Simulation summary

[DFT-r2SCAN] Ca2ZnSn3 (P63/mmc): nearest neighbours (Zn–Sn) = 2.62 Å, nearest neighbours (Sn–Sn) = 2.90 Å, nearest neighbours (Ca–Sn) = 3.25 Å
[DFT-r2SCAN] La2Fe3Sn5 (C2/m): nearest neighbours (Fe–Fe) = 2.54 Å, nearest neighbours (Fe–Sn) = 2.57 Å, nearest neighbours (La–Sn) = 3.24 Å
[DFT-r2SCAN] Zr6VAs2 (P-62m): states at the Fermi level per eV per atom of its element (Zr 4d) = 0.87, states at the Fermi level per eV per atom of its element (V 3d) = 1.07, states at the Fermi level per eV per atom of its element (As 4s) = 0.005, states at the Fermi level per eV per atom of its element (As 4p) = 0.088
[DFT-r2SCAN] Y6Fe2Sb (Immm): plasma frequency = 1.43 eV, rms Fermi velocity = 1.79 ×10⁵ m/s, resistivity times mean free path = 48.1 ×10⁻¹⁶ Ω m², lowest plasma frequency = 1.08 eV, highest plasma frequency = 1.77 eV, resistivity times mean free path along best axis = 33.4 ×10⁻¹⁶ Ω m²